DFT results

tetragonal LaEuPo₂ (space group P4/mmm) by DFT-HSE06 => second-order elastic constant C13 9.58 GPa, second-order elastic constant C33 105.8 GPa, second-order elastic constant C44 12.99 GPa, maximum spin magnetic moment on a single atom 6.996 μ_B, Poisson's ratio (Hill) 0.274, longitudinal sound velocity v_l (polycrystalline) 3.008 km s⁻¹
orthorhombic Ti₂MnIn (space group Cmmm) by rSCAN => mean density of states in a window of roughly ±0.4 eV centred on E_F 0.526 states/eV per atom
rhombohedral As₂Te₃, -1.6% (0001) biaxial strain by r²SCAN+D3(BJ) => minimum optical phonon frequency ω_min at the Γ point (imaginary modes negative) 44.86 cm⁻¹
rhombohedral SrAg (space group R3̄m) by DFT-PBEsol => minimum optical phonon frequency ω_min at the Γ point (imaginary modes negative) 61.55 cm⁻¹
monoclinic Al₄InNPAs₃ (space group Cm) by DFT-PBEsol => minimum optical phonon frequency ω_min at the Γ point (imaginary modes negative) 73.12 cm⁻¹
monoclinic Sr₂HgO₂Br₂ (space group C2/m) by DFT-r2SCAN => average electron effective mass 0.49 m_e
trigonal TiMo₃Si₂C₆ (space group P3m1), uniaxial strain ∥ [0001]: -0.75% by DFT-PBEsol (remark: without LO-TO splitting) => ω_max(Γ) 763 cm⁻¹
Al3NP2 (space group P3m1), -1% biaxial strain in the (0001) plane by PET-OMat-S+D3(BJ) (machine-learned potential) => average volume per atom 16.4 Å³/atom
trigonal Y₂ZrN₃ (space group P3̄m1), at a pressure of 4 GPa by DFT-HSE06 => mean density of states in a window of roughly ±0.2 eV centred on E_F 0.159 states/eV per atom
cubic ordered PtSi₁.₂₅Ge₀.₇₅ (space group P4̄3m) by rMS-RPBEl => calculated band gap 0.00 eV
monoclinic Si₆CGe₅ (space group C2) by DFT-r2SCAN => calculated band gap 0.40 eV
monoclinic Ba₂SrCu₆Al₃ (space group C2/m) by MACE-MPA-0 (machine-learned potential) => bulk modulus B 45 GPa
rhombohedral Hf₂NiSn₃ (space group R3̄m) by DFT-PBEsol => calculated band gap 0.00 eV
AuCu2SbS4 (space group I-42m), +1% uniaxial strain along [001] by PBEsol+D3(BJ) => mean density of states in a window of roughly ±0.2 eV centred on E_F 0.158 states/eV per atom
AgAu2TlTiS4 (space group P-42m) by vdW-DF-cx => harmonic mean of the directional hole effective masses 0.480 m_e
TaWAl2 (space group Pm) by HSE03 (remark: without LO-TO splitting) => ω_max(Γ) 372 cm⁻¹